Task: estimate the DFT-LDA result for a neutral Te vacancy (site 2 of 3) in Ga4Al4Te3Se5 in P3m1 (48-atom cell, from the pure elements) (remark: doubtful: it includes the strain energy of another functional's geometry).
Answer: defect formation energy 2.09 eV

Q: What does DFT-LDA give for neutral Al_i in ordered In0.5Ga0.25Al0.25P in Pc, #7 (relative to the pure elements, supercell of 32 atoms) (remark: doubtful: it includes the strain energy of another functional's geometry)?
A: The defect formation energy is 2.47 eV.